optB88-vdW//rev-vdW-DF2 run on CHNH2 adsorbed on the nitrogen-terminated (10-11) face of epsilon-phase TaN (remark: the same calculation in rev-vdW-DF2 missed its lab check) finished: formation energy (against CH4(g), NH3(g) and H2(g)) = -0.24 eV
RPBE//rev-vdW-DF2 run on Mo(CO)3 on the Mo/Si-terminated (110) surface of tetragonal MoSi2 (remark: the same calculation in rev-vdW-DF2 missed its lab check) finished: formation energy (against Mo(s), CH4(g), H2O(g) and H2(g)) = 5.34 eV
r²SCAN run on N on O's site in amorphous InGaZnO4 (cooled at 3 K/ps), at an O site originally bonded to Ga at 1.84 Å, Ga at 1.86 Å, In at 2.20 Å, Fermi level at the conduction band minimum, against ½N2 and ½O2 (remark: a learned potential made the glass; not checked against measurements, and a related check on crystals missed; a single hole may be bound too weakly; one site in one model) finished: formation energy (charge 0) = 4.59 eV
RPBE//rev-vdW-DF2 run on adsorbed MoONCl on β-phase Mo2N(001) with a mixed Mo–N termination (remark: the same calculation in rev-vdW-DF2 missed its lab check) finished: formation energy (against Mo(s), HCl(g), NH3(g), H2O(g) and H2(g)) = -1.70 eV
rev-vdW-DF2 run on N(CH3)2 bound to the Si-terminated (210) face of TiSi (unit cell with b < c < a) (remark: this method missed its lab check) finished: formation energy (against CH4(g), NH3(g) and H2(g)) = 1.04 eV
HISS run on substitutional nitrogen impurity (N_O) in an amorphous oxide of Ga and Zn in the atomic ratio 1:1, O position with first-shell Ga at 1.80, 1.83 Å and Zn at 1.95 Å in the undefected host, EF at the CB minimum, (1/2)N2 and (1/2)O2 as energy references (remark: a learned potential made the glass; not checked against measurements, and a related check on crystals missed; a single hole may be bound too weakly; one site in one model) finished: formation energy (charge 0) = 4.68 eV
RPBE//rev-vdW-DF2 run on CH3NCH(ads) on Mo(110) (remark: the same calculation in rev-vdW-DF2 missed its lab check) finished: formation energy (against CH4(g), NH3(g) and H2(g)) = 1.70 eV
r2SCAN+rVV10//rev-vdW-DF2 run on Rh(CH2CHCH2)(CO) adsorbed on Al/Rh-terminated RhAl(110) (remark: the same calculation in rev-vdW-DF2 missed its lab check) finished: formation energy (against Rh(s), CH4(g), H2O(g) and H2(g)) = 3.82 eV
r2SCAN+rVV10//rev-vdW-DF2 run on Ta(cyclo[CCHCHCHCH])(CO)4 adsorbed on Si-terminated TaSi2(10-12) (remark: the same calculation in rev-vdW-DF2 missed its lab check; the surface itself rearranges) finished: formation energy (against Ta(s), CH4(g), H2O(g) and H2(g)) = 13.27 eV
r2SCAN+rVV10//rev-vdW-DF2 run on CHOH on Si-terminated NbSi2(10-12) (remark: the same calculation in rev-vdW-DF2 missed its lab check; the surface itself rearranges) finished: formation energy (against CH4(g), H2O(g) and H2(g)) = 1.53 eV
RPBE//rev-vdW-DF2 run on P2(ads) on Ru(0001) (remark: the same calculation in rev-vdW-DF2 missed its lab check; a pose with a barely broken bond is lower; some starts fell apart, so it may be short-lived) finished: formation energy (against PH3(g) and H2(g)) = -2.76 eV
r2SCAN+rVV10//rev-vdW-DF2 run on PF2 adsorbed on the (010) surface of NiSi with mixed Ni/Si termination (lattice parameters b < a < c) (remark: the same calculation in rev-vdW-DF2 missed its lab check) finished: formation energy (against HF(g), PH3(g) and H2(g)) = -2.13 eV
DD-PBE0 run on N2 as a molecular interstitial in an amorphous oxide with cation composition In:Ga = 2:1, at a void-edge site hosting molecular N2 at q = 0, neither N coordinated to a metal, EF = EC, N2 gas reference (remark: a learned potential made the glass; not checked against measurements; without dispersion; one site in one model) finished: formation energy (charge 0) = 1.93 eV
r2SCAN+rVV10//rev-vdW-DF2 run on cyclo-CH2CHCHCHCHCH/TiN(100) (N/Ti termination) (remark: the same calculation in rev-vdW-DF2 missed its lab check) finished: formation energy (against CH4(g) and H2(g)) = 6.32 eV
r2SCAN+rVV10//rev-vdW-DF2 run on CH2C(O)CO(ads) on Cu(111) (remark: the same calculation in rev-vdW-DF2 missed its lab check) finished: formation energy (against CH4(g), H2O(g) and H2(g)) = 5.66 eV
r2SCAN+rVV10//rev-vdW-DF2 run on Al(CH3)2Cp adsorbed on Al-terminated Al3Ta(110) (remark: the same calculation in rev-vdW-DF2 missed its lab check; some starts fell apart, so it may be short-lived) finished: formation energy (against Al(CH3)2Cp(g)) = -1.68 eV, formation energy (against Al(s), CH4(g) and H2(g)) = 6.20 eV
optB88-vdW//rev-vdW-DF2 run on N(CH3)2 adsorbed on Al/Co-terminated CoAl(110) (remark: the same calculation in rev-vdW-DF2 missed its lab check) finished: formation energy (against CH4(g), NH3(g) and H2(g)) = 1.16 eV
r²SCAN run on O interstitial in amorphous In-Ga-O (In:Ga = 1:1), at a site where it rests at charge 0 as a peroxide ion, with O bonded to In at 2.24 Å, In at 2.39 Å, In at 2.63 Å, and O bonded to In at 2.13 Å, In at 2.17 Å, Ga at 2.34 Å, Fermi level at the conduction band minimum, against ½O2 (remark: a learned potential made the glass; not checked against measurements, and a related check on crystals missed; one site in one model) finished: formation energy (charge 0) = 0.93 eV, formation energy (charge -2) = -1.11 eV
DD-PBE0 run on (N2)_i in amorphous In–Ga–Zn–O (In:Ga:Zn = 5:1:3), at a site beside a void where it rests at charge 0 as an N2 molecule, with N bonded to Zn at 2.18 Å, and N bonded to In at 2.53 Å, Fermi level at the conduction band minimum, against N2 gas (remark: a learned potential made the glass; not checked against measurements; without dispersion; one site in one model) finished: formation energy (charge 0) = 1.79 eV
optB88-vdW//rev-vdW-DF2 run on Co/Si-terminated CoSi(100) with adsorbed SiFN(CH3)2 (remark: the same calculation in rev-vdW-DF2 missed its lab check) finished: formation energy (against CH4(g), NH3(g), SiH4(g), HF(g) and H2(g)) = -1.08 eV
optB88-vdW//rev-vdW-DF2 run on SiH3SiHSiH3 adsorbed on Si-terminated PtSi(011) (axes b < a < c) (remark: the same calculation in rev-vdW-DF2 missed its lab check) finished: formation energy (against SiH4(g) and H2(g)) = -1.18 eV
RPBE//rev-vdW-DF2 run on RuO(OH) adsorbed on Al-terminated RuAl(100) (remark: the same calculation in rev-vdW-DF2 missed its lab check) finished: formation energy (against Ru(s), H2O(g) and H2(g)) = -0.32 eV
HSE06 run on interstitial O near the interface of amorphous Al2O3 on amorphous InGa3Zn2O8, 6.4 Å into the amorphous InGa3Zn2O8 from interface 2, bonded to 1 O at charge +2, bonded to 1 Ga + 2 In + 1 Zn at charge -2, Fermi level at the VBM of amorphous InGa3Zn2O8, against O2 molecules (remark: one site in one model; the defect moves or rebonds away from this site; not checked against measurements) finished: formation energy (charge 0) = 0.91 eV, formation energy (charge -1) = 3.14 eV, formation energy (charge -2) = 4.17 eV
HISS run on one N atom replacing one O atom in amorphous In-Ga-Zn oxide (In:Ga:Zn atomic ratio 2:3:1), O position with first-shell Ga at 1.81, 1.87 Å and In at 2.25 Å in the undefected host, EF at the CB minimum, (1/2)N2 and (1/2)O2 as energy references (remark: a learned potential made the glass; not checked against measurements, and a related check on crystals missed; one site in one model) finished: formation energy (charge +1) = 6.33 eV, formation energy (charge -1) = 3.15 eV
HISS run on substitutional fluorine impurity (F_O) in an amorphous oxide of In and Zn in the atomic ratio 5:1, O position with first-shell Zn at 1.87, 1.91 Å and In at 2.03 Å in the undefected host, EF at the CB minimum, (1/2)F2 and (1/2)O2 as energy references (remark: a learned potential made the glass; not checked against measurements; one site in one model) finished: formation energy (charge +1) = -1.66 eV
RPBE//rev-vdW-DF2 run on Ti(C2H5)Br3 on Al-terminated Al3Ti(110) (remark: the same calculation in rev-vdW-DF2 missed its lab check) finished: formation energy (against Ti(s), HBr(g), CH4(g) and H2(g)) = -2.74 eV
optB88-vdW//rev-vdW-DF2 run on CH3C(CH)(CH3)NH2 adsorbed on Ir(111) (remark: the same calculation in rev-vdW-DF2 missed its lab check) finished: formation energy (against CH4(g), NH3(g) and H2(g)) = 1.59 eV
DD-PBE0 run on one F atom replacing one O atom in amorphous In-Ga-Zn oxide (In:Ga:Zn atomic ratio 2:1:1), relative to half a molecule each of F2 and O2, electron chemical potential at the CBM, O site with original nearest neighbours Zn at 1.91, 1.95 Å and In at 2.18, 2.28 Å (remark: a learned potential made the glass; not checked against measurements; one site in one model) finished: formation energy (charge +1) = -0.57 eV
HISS run on one Cl atom replacing one O atom in amorphous In-Ga-Zn oxide (In:Ga:Zn atomic ratio 2:2:1), O position, pre-defect bond distances (Å): 1.93 (Ga), 2.09 (In), 2.15 (Zn), 2.15 (In), EC − EF = 0, ref. ½Cl2 and ½O2 (remark: a learned potential made the glass; not checked against measurements; one site in one model; includes a lasting rearrangement of the glass) finished: formation energy (charge -1) = 3.27 eV
r2SCAN+rVV10//rev-vdW-DF2 run on Ni(NO) adsorbed on Si-terminated NiSi2(111) (remark: the same calculation in rev-vdW-DF2 missed its lab check) finished: formation energy (against Ni(s), NH3(g), H2O(g) and H2(g)) = 2.83 eV
HISS run on near-interfacial V_O in an amorphous HfO2/In3GaZn2O8 bilayer, both layers amorphous, z = 6.6 Å into a-In3GaZn2O8 (z = 0 at interface 2), bonding neighbors: 1 Ga, 1 In, 1 Zn, EF = 0 at the a-In3GaZn2O8 VBM, O2 molecules as chemical potential reference (remark: one site in one model; not checked against measurements) finished: formation energy (charge 0) = 3.72 eV
r²SCAN run on F interstitial in amorphous Ga-Zn-O (Ga:Zn = 2:1), site occupied as fluoride at defect charge -1, F bound 1.96 Å from Ga and 1.99 Å from Zn, electron chemical potential at the CBM, ½F2 reference state (remark: a learned potential made the glass; not checked against measurements; one site in one model) finished: formation energy (charge -1) = -3.31 eV